When the etch step (*N)2(*NH)SiF + H2O(g) → (*N)2SiF(OH)···*NH2 (H2O adding across the Si-N back bond (to *NH); biaxially strained by +2%) on β-Si3N4(0001) with 6.0 NH2 and 6.0 NH per nm² (1.56 nm² cell) is calculated with r2SCAN+rVV10, the ΔZPE‡ (relative to the adsorbed state) is -0.06 eV, the ZPE correction to the transition-state energy relative to the separated reactants is 0.01 eV, the zero-point vibrational energy (ZPVE) correction to the pre-reaction adsorption energy is 0.07 eV and the ΔE_ZPE for forming the product from the separated reactants is 0.15 eV. When SiCl₄ adsorption on AlN(101̄0) bearing Al–OH and N–H terminations, one per top atom (coverage 1.08 per nm², reacted: split into SiCl3 (on O) and Cl (unbound), 1 Si-Cl bond opened) is calculated with r2SCAN+rVV10 (remark: not checked against measurements; the surface is metastable, as it has a lower form; other products may be lower), the reactive chemisorption energy, gas-phase reference (negative = exothermic) is -1.51 eV. When the protolysis of C₄H₃O₄⁻ in water (C₄H₃O₄⁻ ⇌ C₄H₂O₄²⁻ + H⁺) (ligand, in any protonation state: maleate) is calculated with ωB97M-V/C-PCM//B3LYP-D4 with no outer waters and a literature proton hydration energy (remark: the same calculation in ωB97M-V/SMD missed its lab check), the acidity constant pK_a at 25 °C is 10.2. We ran LAK on r2SCAN geometries on an O atom (bonded to 1 In and 2 Ga at 1.89 to 2.13 Å) in a-InGaZnO₄ (pristine structure from quench run 6) (remark: such values missed their lab check; a learned potential made the glass) and found that its C_Q (e²qQ/h) of ¹⁷O is -3.89 MHz. We ran B3LYP-D4/C-PCM on the aqueous cleavage of the B-N bond of B(OH)2-NHBH2 (a cluster model of boron nitride) by HF2⁻ (explicit solvation by 3 further H2O, 1 mol dm⁻³ etchant, by an associative mechanism) (remark: this method missed its lab check) and found that its ΔG(lower → upper point) at T = 25 °C using the barrier-determining pair from ωB97M-V is 73.0 kJ mol⁻¹. When the Rh vacancy on Rh-terminated Pnma Rh2Si(100) (ideal surface with the energetically preferred termination) is calculated with PBEsol (remark: the same calculation in r2SCAN missed its lab check on pure metals' adatoms; a lower form of the defect may exist), the diffusion barrier E_m along [010] is 0.48 eV and the Arrhenius activation energy for diffusion (formation + migration) in direction [010], stoichiometric material at 300 °C is 0.72 eV. We ran HSE06-D3(BJ)//r2SCAN+rVV10 with a CCSD(T) cluster correction on the etch step (*Si)SiHCl2 + HCl(g) → *SiH + SiHCl3(g) (HCl breaking the last Si-Si back bond) on slab of Si(111) whose top-layer atoms are each capped with one H (1.15 nm² slab model) (remark: not checked against measurements) and found that its adsorption energy E_ads before reaction (negative = exothermic) is -0.20 eV, its E_rxn (non-interacting products minus non-interacting reactants) is -0.49 eV, its final-state energy relative to the separated reactants (products still adsorbed) is -0.82 eV and its desorption energy E_des of the volatile product is 0.33 eV. When an O atom (bonded to C; one of 3 alike) of intact adsorbed Co(CO)3(NO) on Si-terminated bare CoSi₂(111) surface (outermost trilayer Si-Co-Si) (coverage 0.91 × 10¹⁴ cm⁻²) is calculated with RPBE ΔSCF on r2SCAN+rVV10 geometries (remark: not checked against measurements; at best metastable, as a reacted form is lower), the BE(O 1s) + Φ(adsorbate-free surface) − BE(O 1s, O bonded to C in Co(CO)₃(NO) gas) is -2.01 eV. When an In atom (bonded to 5 O; 3.71 Å from the defect) at an O vacancy holding one H (charge +1; as H on metal; the missing O was bonded to 3 In; nearest metals In at 2.0 Å, In at 2.1 Å, In at 2.2 Å, In at 3.7 Å and In at 3.7 Å) in amorphous In-Ga-O with In:Ga = 3:1 is calculated with HSE06 on r2SCAN geometries (remark: such values missed their lab check, which had only other elements; a learned potential made the glass), the ¹¹⁵In nuclear quadrupole coupling constant (C_Q) is 157 MHz. We ran DD-r2SCAN on the (Al_C + V_C) complex in diamond (C) (energetically preferred configuration in each charge state) and found that its transition level ε(-/2-) measured from the VBM is 2.97 eV, its linear pressure coefficient of ε(-1/-2) − E_VBM is 1 meV/GPa and its pressure coefficient of the energy separation from the (-1/-2) level up to the CBM is 5 meV/GPa. We ran optB88-vdW//r2SCAN+rVV10 on the reaction Mo(NMe2)4 → Mo(NMe2)3* + NMe2* (with further changes of bonds; Mo(NMe2)4 = tetrakis(dimethylamido)molybdenum) on Cu2O(100) with 5.6 bridging OH per nm² (a model of copper's native oxide) (1.43 nm² cell) (remark: r2SCAN+rVV10 missed its lab check on barriers; a lower path may exist; its electronic state is in doubt) and found that its activation energy E_a referenced to the adsorbed state is 0.80 eV and its TS energy relative to separated reactants is -0.36 eV. When gaseous RuCl3(OH)⁺ (doublet, cation of: trichloro(hydroxo)ruthenium) is calculated with ωB97X-D3(BJ), the smallest ruthenium–chlorine internuclear separation (central atom to ligand) is 2.113 Å, the longest centre–ligand distance r_max(Ru–Cl) is 2.141 Å, the interatomic distance d(Ru-O) is 1.785 Å, the smallest chlorine–ruthenium–chlorine angle is 103 deg, the largest angle subtended at Ru by two Cl atoms is 121 deg and the Cl-Ru-O bond angle (min.) is 100 deg. We ran r2SCAN on an O atom (bonded to 1 In and 2 Zn; to 1 In and 3 Zn without the defect; 2.44 Å from the defect) at an O vacancy (charge 0; the missing O was bonded to 1 Ga and 3 Zn; nearest metals Zn at 1.5 Å, Ga at 1.6 Å, Zn at 2.2 Å, Zn at 2.6 Å and Zn at 2.8 Å) in amorphous In-Ga-Zn-O (In:Ga:Zn = 1:1:4) (remark: not checked against measurements; a learned potential made the glass; includes a lasting rearrangement of the glass; with the core hole its sign may differ) and found that its O 1s binding energy shift in the initial-state approximation, relative to the O mean in the pristine film is -0.46 eV and its O 1s binding energy shift without final-state effects, relative to the same atom in the absence of the defect is -0.04 eV. We ran TASK on fcc Li (remark: not checked against measurements) and found that its G/A (ballistic) across (001) is 0.752 ×10¹⁵ S/m², its G/A (ballistic) across (110) is 0.795 ×10¹⁵ S/m², its G/A (ballistic) across (111) is 0.780 ×10¹⁵ S/m² and its direction-averaged specific Sharvin conductance is 0.778 ×10¹⁵ S/m². When an O atom (bonded to 4 In; 2.76 Å from the defect) at an O vacancy (charge 0; the missing O was bonded to 4 In; nearest metals In at 1.6 Å, In at 1.8 Å, In at 2.4 Å, In at 2.5 Å and In at 3.7 Å) in amorphous In2O3 is calculated with HSE06 on r2SCAN geometries (remark: such values missed their lab check; a learned potential made the glass), the C_Q (e²qQ/h) of ¹⁷O is 1.70 MHz. When the gas-phase reaction SiCp(OMe)3 → SiCp(OMe)2 + OMe is calculated with a collision-limit estimate on PBE0-D3(BJ) (remark: not checked against measurements), the upper limit of log10 k∞ (k∞ in s⁻¹) at 200 °C is -33.1, the upper limit of log10 k∞ (k∞ in s⁻¹) at 300 °C is -23.9 and the upper limit of log10 k∞ (k∞ in s⁻¹) at 400 °C is -17.4.